DFT results

Crystal  Space group  Theory  Result
hexagonal Os2LiK3O9  P63/mmc, #194  r2SCAN  total DOS at the Fermi energy calculated with SOC 0.31 per eV per atom; E_coh (SOC) 4.58 eV/atom
cubic Tl18Na15K6H  Pm-3, #200  r2SCAN  total DOS at the Fermi energy calculated with SOC 0.06 per eV per atom
CaPt2In7  I4/mmm  r2SCAN  total DOS at the Fermi energy calculated with SOC 0.30 per eV per atom
orthorhombic Bi4PtRhBa2  Amm2, #38  r2SCAN+rVV10  total DOS at the Fermi energy calculated with SOC 0.38 per eV per atom
orthorhombic AuCu3Zr4  Pmm2, #25  r2SCAN  total DOS at the Fermi energy calculated with SOC 0.91 per eV per atom
RbHg2ZnF8  P-1  r2SCAN  total DOS at the Fermi energy calculated with SOC 0.26 per eV per atom
orthorhombic In9Ir4Mg11  Cmmm, #65  r2SCAN  total DOS at the Fermi energy calculated with SOC 0.34 per eV per atom
tetragonal Co3WTi4  P4/mmm, #123  r2SCAN  total DOS at the Fermi energy calculated with SOC 0.65 per eV per atom; E_coh (SOC) 5.28 eV/atom
hexagonal GaPtTa  P63/mmc, #194  r2SCAN  total DOS at the Fermi energy calculated with SOC 0.63 per eV per atom
tetragonal Pd9Ta2Mg  I4/mmm, #139  r2SCAN  total DOS at the Fermi energy calculated with SOC 0.25 per eV per atom
W4Mo5  I4/mmm  r2SCAN  total DOS at the Fermi energy calculated with SOC 0.43 per eV per atom
tetragonal PbIr2Y5  I4/mcm, #140  r2SCAN  total DOS at the Fermi energy calculated with SOC 0.86 per eV per atom
hexagonal AuAgLa  P-6m2, #187  r2SCAN  total DOS at the Fermi energy calculated with SOC 0.74 per eV per atom
cubic PtRhMgY  F-43m, #216  r2SCAN  total DOS at the Fermi energy calculated with SOC 0.43 per eV per atom; E_coh (SOC) 4.91 eV/atom
monoclinic Au6La  C2/c, #15  r2SCAN  total DOS at the Fermi energy calculated with SOC 0.37 per eV per atom
orthorhombic Zn5Pt4Y2  Fmmm, #69  r2SCAN  total DOS at the Fermi energy calculated with SOC 0.30 per eV per atom; E_coh (SOC) 4.06 eV/atom
tetragonal Al4Ir3Rh  I4/mmm, #139  r2SCAN  total DOS at the Fermi energy calculated with SOC 0.27 per eV per atom; E_coh (SOC) 5.90 eV/atom
tetragonal Pt2BaP  I41/amd, #141  r2SCAN+rVV10  total DOS at the Fermi energy calculated with SOC 0.34 per eV per atom
Sr3Cu4Sn4  Immm  r2SCAN  total DOS at the Fermi energy calculated with SOC 0.39 per eV per atom
tetragonal AuPd5Mg4  P4/mmm, #123  r2SCAN  total DOS at the Fermi energy calculated with SOC 0.29 per eV per atom
tetragonal AlPt2YSi  P4/nmm, #129  r2SCAN  total DOS at the Fermi energy calculated with SOC 0.52 per eV per atom; E_coh (SOC) 5.73 eV/atom
tetragonal AuFe2Hf3  P4/mmm, #123  r2SCAN  total DOS at the Fermi energy calculated with SOC 0.57 per eV per atom
monoclinic ZrCuKTe3  P21/m, #11  r2SCAN+rVV10  total DOS at the Fermi energy calculated with SOC 0.02 per eV per atom
ScAuAl  P-62c  r2SCAN  total DOS at the Fermi energy calculated with SOC 0.33 per eV per atom